First-principles data

Compound; Space group; System; Functional; Remark; Result
gaseous Pt(OAc)2; -; name: bis(acetato)platinum; ωB97M-V//ωB97X-D3(BJ); -; "Pt 5d character of the added electron's orbital in the geometry-optimised anion 51 %; Pt 6s character of the added electron's orbital in the geometry-optimised anion 33 %; O 2p character of the added electron's orbital in the geometry-optimised anion 14 %; excess-electron orbital RMS radius (optimised anion) 1.6 angstrom"
SiH3CH3* dissociation into CH3* and SiH3* on Ru(0001); -; -; optB88-vdW//rev-vdW-DF2; "the same calculation in rev-vdW-DF2 missed its lab check; it probably has a faster way to split; only an estimate, as no saddle converged; a reactant or product has no intact minimum"; ETS − E(gas-phase reactant) -1.76 eV
InP; F-43m; relaxed [100] tensile loading at a fixed hydrostatic pressure of −2 GPa, stress and strain measured from equilibrium at that pressure; DFT (r2SCAN); -; "volume strain εV in tension at ε = 15% 6.5 %; volume strain εV in tension at ε = 17.5% 8.0 %; volume strain εV in tension at ε = 20% 9.6 %; volume strain εV in tension at ε = 22.5% 11.2 %; volume strain εV in tension at ε = 25% 13.0 %; volume strain εV in tension at ε = 27.5% 14.8 %"
free pair of neutral argon and bromine atoms; -; lowest-energy state found, zero impact parameter, as a function of c.m. collision energy; scalar-relativistic PBE0; not checked against measurements; "classical turning point at 1000 eV 0.532 angstrom; classical turning point at 3000 eV 0.3577 angstrom"
CO2* dissociation to CO* + O* at the (211) surface of iridium; -; -; harmonic transition-state theory on RPBE//rev-vdW-DF2; -; "log10 k_fwd (s⁻¹) at 200 °C 7.0; log10 k_fwd (s⁻¹) at 300 °C 7.9; log10 k_fwd (s⁻¹) at 400 °C 8.6; log10(k_rev/s⁻¹) at 300 °C, per site at unit coverages -3.9; reactive sticking coefficient at 300 °C (log10) -7.2"
amorphous Si3N4 slab terminated by NH2 (4.3 nm⁻²) and NH (4.3 nm⁻²); -; "O atom (bonded to Ru; accepting 2 H bonds from N) of intact adsorbed RuO4, coverage = 0.86/nm2"; r²SCAN on r²SCAN+rVV10 geometries; "one small patch, and a learned potential made the glass; the surface is metastable, as it has a lower form; a bond of the surface opens"; "net Bader charge of the oxygen atom in the ground state -0.69 e; ground-state spin moment localized on O 0.15 Bohr magnetons"
Al; -; substitutional indium dopant; DFT (r2SCAN); the same calculation in PBEsol missed its lab check; "relaxation volume 9.7 Å³; slope of the defect formation energy versus biaxial strain in the (111) plane (tensile positive) -66 meV/%; strain coefficient of the formation energy for uniaxial stress along [100], tension positive -19 meV/%"
SiO2; -; O recoil, α-quartz type, 2-fold Si coordination, 180 atoms per supercell, 0 K, knock-on about 3° off [11-20], at 22° to the vector to a bonded atom, aimed 0.3 Å wide of the O atom 4.9 Å downrange; r²SCAN molecular dynamics; this method missed its lab check in oxides; "TDE for any surviving defect 37.4 eV; threshold displacement energy for Frenkel pair formation (not necessarily involving the struck atom) 41.0 eV"
N_O-H complex near the amorphous Al2O3/bixbyite In2O3(001) interface; -; site in bixbyite In2O3, depth 7.2 Å, origin at interface 1; hybrid DFT (HSE06); "one site in one model; not checked against measurements"; "binding energy (positive if bound) relative to interstitial H 7.3 Å into the bixbyite In2O3 (Fermi level at mid-gap of bixbyite In2O3) -0.03 eV; binding energy (positive if bound) relative to interstitial H 7.3 Å into the bixbyite In2O3 (Fermi level at the CBM of bixbyite In2O3) 1.12 eV"
the aqueous cleavage of the Si-O bond of Si(OH)3-OH by HF2⁻; -; no further explicit waters, etchant at 1 mol/L, associative path; PBE0-D3(BJ)/SMD//B3LYP-D4; "this method missed its lab check; with so few waters the separated reactants lie too high, so the etchant seems too reactive"; "Gibbs energy change ΔG for forming the prereaction complex from the separated reactants at 25 °C -9.3 kJ/mol; activation free energy from the separated reactants to the first transition state (Si–F bond formation) at 25 °C 35.4 kJ/mol; ΔG(INT) vs. separated reactants (adduct, 25 °C) 15.6 kJ/mol; free energy of the second transition state (Si–O bond breaking and hydrogen transfer) with respect to the isolated reactants at 25 °C 25.2 kJ/mol; Gibbs free energy of the product complex relative to the separated reactants at 25 °C -20.3 kJ/mol"
gas-phase reaction Ti(OEt)4 + H2S → Ti(OEt)3(SH) + EtOH; -; -; CCSD(T)//PBE0-D3(BJ); not checked against measurements; ΔH_rxn at 298 K 32.2 kJ/mol
amorphous In-Ga-Zn oxide (In:Ga:Zn = 2:3:1); -; "O atom (bonded to 2 Ga and 2 Zn; 3.97 Å from the defect) at interstitial H (charge +1; as a hydroxyl; nearest metals Ga at 2.4 Å, In at 2.4 Å, Zn at 2.5 Å, Ga at 2.6 Å and Ga at 2.9 Å)"; HSE06 on r²SCAN geometries; "such values missed their lab check; a learned potential made the glass"; oxygen-17 quadrupolar coupling C_Q 3.80 MHz